Simulation summary

Calculations on a (0 1 0) slab of IrPTe (Pmn2_1) (d_slab = 14.7 Å) with r2SCAN meta-GGA yield a WF of 4.9 eV.

Calculations on a (10-10) slab of Sc2SiTe (R-3m) (d_slab = 4.5 Å) with r2SCAN meta-GGA yield a WF of 3.9 eV.

With HSE06 hybrid DFT, we obtain for the (100) surface of MgTaRh2 (I4/mmm) (6.3 Å film) a WF of 4.4 eV.

With r2SCAN meta-GGA, we obtain for a (1 1 1) slab of PtGe2 (Fm-3m) (d_slab = 10.4 Å) a WF of 4.5 eV.

Calculations on a (11-20) slab of Ag2PdSn (P-6m2) (d_slab = 4.5 Å) with HLE17 yield a WF of 4.9 eV.

With HSE06 hybrid DFT, we obtain for the (110) surface of NbNi4Al5 (P4/mmm) (8.1 Å film) a WF of 4.6 eV.

Calculations on a (1 0 0) slab of MnFe2Pt (I4/mmm) (d_slab = 5.4 Å) with r2SCAN meta-GGA (remark: not the ground state) yield a WF of 4.3 eV.

Calculations on a (1 0 0) slab of marcasite-type NiSe2 (d_slab = 9.7 Å) with HSE06 hybrid DFT yield a WF of 5.2 eV.

Calculations on a (1 1 0) slab of PdNiZnIn (F-43m) (d_slab = 8.7 Å) with GAM yield a WF of 4.4 eV.

Calculations on a (1 1 0) slab of Ba5Mg4Ga (P4/mmm) (d_slab = 8.8 Å) with HSE06 hybrid DFT yield a WF of 2.5 eV.

With r²SCAN+SOC, we obtain for the (11-20) surface of MgHf4InN2 (P-6m2) (8.0 Å film) a WF of 3.4 eV.

With HSE06 hybrid DFT, we obtain for a (0 1 0) slab of CaPtAl (Pbcm) (d_slab = 15.1 Å) a WF of 3.3 eV.

With r²SCAN+SOC, we obtain for a (1 1 0) slab of ScZr4N5 (I4/m) (d_slab = 5.1 Å) (remark: doubtful) a WF of 2.3 eV.

With optPBE-vdW, we obtain for a (101)-oriented film of NiCuIn4 (parent-cubic {111} orientation, thickness of about 7 Å, with replacement of the outermost indium by gold) a WF of 5.0 eV.

With r²SCAN+SOC, we obtain for a (1 0 1) slab of Sc6C2Bi3 (I4/mmm) (d_slab = 8.7 Å) a WF of 3.2 eV.

With r2SCAN meta-GGA, we obtain for a (11-20) slab of La2PTe (R3m) (d_slab = 17.0 Å) a WF of 2.8 eV.